Simulation summary

| Formula | Case | Theory | ΔE_sub [eV] |
|---|---|---|---|
| orthorhombic Pt3Si | Cu_Pt center (site 2 of 2), site fraction 1/24 | DFT-r2SCAN | 0.43 |